Computed values

Q: What does vdW-DF-C09 give for vanadium aluminium carbide MAX phase in No. 194?
A: The density of states within about 0.4 eV of the Fermi energy is 0.539 states/eV per atom.

Task: estimate the hybrid DFT (HSE06) result for Ba6 N1 Na16 in No. 229.
Answer: density of states within about 0.4 eV of the Fermi energy 0.664 states/eV per atom

Q: What does DFT-PBEsol give for Ti substituting for Zr (Ti_Zr) (next to 5 Rh and 3 Ru) in Rh2 Ru1 Zr3 in No. 164 (on 1 of 18 sublattice sites)?
A: The density of states within about 0.4 eV of the Fermi energy is 0.875 states/eV per atom.

Q: What does LDA+SOC give for I substituting for Te (I_Te) (next to 3 Mo) in Mo1 Se2 Te2 Ti1 in No. 156 (x_I = 25%)?
A: The density of states within about 0.4 eV of the Fermi energy is 0.681 states/eV per atom.

Task: estimate the optB88-vdW result for C2 Hf3 Nb1 Si2 in No. 156.
Answer: density of states within about 0.4 eV of the Fermi energy 0.414 states/eV per atom

Q: What does hybrid DFT (HSE06) give for Ru1 Y1 Zn4 in No. 216?
A: The density of states within about 0.4 eV of the Fermi energy is 0.378 states/eV per atom.

Task: estimate the hybrid DFT (HSE06) result for Mo substituting for Hf in HfRhNiZn in I-4m2 (1 in 8).
Answer: density of states within about 0.4 eV of the Fermi energy 0.314 states/eV per atom

Task: estimate the vdW-DF2 result for Ni substituting for Cu (Ni_Cu) (site 3 of 3) in Cu5 S7 Si2 in No. 1 (on 1 of 10 sublattice sites).
Answer: density of states within about 0.4 eV of the Fermi energy 0.406 states/eV per atom, spin polarization P close to the Fermi level -13.83 %, net magnetic moment of the simulation cell (spin only) 1.785 μ_B and maximum spin magnetic moment on a single atom 0.967 μ_B

Q: What does BEEF-vdW give for a neutral Ir antisite on the W site (Ir_W) in Co1 Ir1 W2 in No. 123 (supercell of 32 atoms)?
A: The density of states within about 0.4 eV of the Fermi energy is 0.640 states/eV per atom.

Task: estimate the DFT (LDA) result for a neutral Ni vacancy (V_Ni) (site 4 of 5) in Ge1 Ni5 Pt1 Si5 in No. 6 (supercell of 24 atoms).
Answer: density of states within about 0.4 eV of the Fermi energy 0.314 states/eV per atom

Task: estimate the GAM result for Au substituting for Pd (Au_Pd) (site 3 of 3) in Cu6 Pd6 Y1 in No. 12 (on 1 of 12 sublattice sites).
Answer: density of states within about 0.4 eV of the Fermi energy 0.321 states/eV per atom

Q: What does DFT-PBEsol give for C3 Ge1 Si4 in No. 6?
A: The density of states within about 0.4 eV of the Fermi energy is 0.135 states/eV per atom.

Q: What does DFT (LDA) give for La2 Rh3 Zn1 in No. 166?
A: The density of states within about 0.4 eV of the Fermi energy is 0.477 states/eV per atom.

Task: estimate the DFT (r2SCAN) result for Al1 N1 Ti2 in No. 194.
Answer: density of states within about 0.4 eV of the Fermi energy 0.427 states/eV per atom

Task: estimate the DFT (r2SCAN) result for a neutral Mn vacancy (V_Mn) in Co2 Ga3 Mn1 in No. 123 (supercell of 24 atoms) (remark: doubtful).
Answer: density of states within about 0.4 eV of the Fermi energy 0.447 states/eV per atom, spin polarization P close to the Fermi level -16.24 %, net magnetic moment of the simulation cell (spin only) 8.131 μ_B and maximum spin magnetic moment on a single atom 3.466 μ_B

Task: estimate the DFT (LDA) result for Al substituting for Fe (Al_Fe) (site 1 of 2) in α-ferrous molybdate (on 1 of 4 sublattice sites).
Answer: density of states within about 0.4 eV of the Fermi energy 0.345 states/eV per atom, spin polarization P close to the Fermi level -97.69 %, net magnetic moment of the simulation cell (spin only) 11 μ_B and maximum spin magnetic moment on a single atom 3.407 μ_B

Task: estimate the vdW-DF2 result for Ga substituting for Si (Ga_Si) in La1 Rh1 Si1 in No. 198 (on 1 of 8 sublattice sites).
Answer: density of states within about 0.4 eV of the Fermi energy 0.553 states/eV per atom

Q: What does DFT (r2SCAN) give for Mo substituting for Nb in Nb3Cr3C in Fd-3m (1 in 12)?
A: The density of states within about 0.4 eV of the Fermi energy is 0.766 states/eV per atom.

Q: What does DFT-PBEsol give for Ga substituting for Mg (Ga_Mg) in Cu1 Mg1 P1 in No. 194 (on 1 of 24 sublattice sites)?
A: The density of states within about 0.4 eV of the Fermi energy is 0.113 states/eV per atom.

Task: estimate the hybrid DFT (HSE06) result for Mg substituting for Pt (Mg_Pt) in L12 Fe₃Pt in No. 221 (on 1 of 8 sublattice sites) (remark: doubtful: the cells may be in different spin or electronic states, so their differences needn't come from the stated change).
Answer: density of states within about 0.4 eV of the Fermi energy 0.309 states/eV per atom and spin polarization P close to the Fermi level -37.10 %

Task: estimate the AM05 result for Ge substituting for C (Ge_C) in C1 Mg2 Rh6 in No. 225 (on 1 of 4 sublattice sites).
Answer: density of states within about 0.4 eV of the Fermi energy 0.880 states/eV per atom

Task: estimate the optB88-vdW result for As substituting for S (As_S) (site 2 of 2) in Pt3 S2 Se2 Te2 in No. 156 (on 1 of 8 sublattice sites).
Answer: density of states within about 0.4 eV of the Fermi energy 0.292 states/eV per atom

Task: estimate the r²SCAN+D3(BJ)-ATM result for Sc4O5 in I4/m.
Answer: density of states within about 0.4 eV of the Fermi energy 0.306 states/eV per atom

Q: What does MS-B86bl give for Au substituting for Ni (Au_Ni) in Hf1 Ni1 Si2 in No. 129 (on 1 of 8 sublattice sites)?
A: The density of states within about 0.4 eV of the Fermi energy is 0.587 states/eV per atom.

Task: estimate the DFT-PBEsol result for Ba2 Nb3 O12 Ta5 in No. 69.
Answer: density of states within about 0.4 eV of the Fermi energy 0.228 states/eV per atom and enthalpy of mixing ΔH_mix from the P4/mmm end members BaNb₄O₆ and BaTa₄O₆ -6.075 meV per atom

Q: What does MVS give for a neutral Ge vacancy (V_Ge) in Ge1 Pd3 Sr2 in No. 166 (supercell of 24 atoms)?
A: The density of states within about 0.4 eV of the Fermi energy is 0.368 states/eV per atom.

Q: What does DFT (r2SCAN) give for C9 Ru1 Ta17 in No. 160?
A: The density of states within about 0.4 eV of the Fermi energy is 0.317 states/eV per atom.

Q: What does DFT (r2SCAN) give for Ir substituting for Pt (Ir_Pt) (site 3 of 4) in Mg2 Pt9 Ru1 in No. 123 (on 1 of 18 sublattice sites)?
A: The density of states within about 0.4 eV of the Fermi energy is 0.897 states/eV per atom.

Task: estimate the optB86b-vdW result for Zr substituting for Ca (Zr_Ca) in Ba2 Ca1 Mg3 in No. 123 (x_Zr = 25%).
Answer: density of states within about 0.4 eV of the Fermi energy 1.004 states/eV per atom

Q: What does AM05 give for H substituting for N in theta-TaN in P-6m2 (25% H)?
A: The density of states within about 0.4 eV of the Fermi energy is 0.355 states/eV per atom.

Task: estimate the r²SCAN+rVV10 result for Zr2InAl in I4/mmm.
Answer: density of states within about 0.4 eV of the Fermi energy 0.614 states/eV per atom

Task: estimate the WC result for Sn substituting for P in BaAuP in P63/mmc (25% Sn).
Answer: density of states within about 0.4 eV of the Fermi energy 0.273 states/eV per atom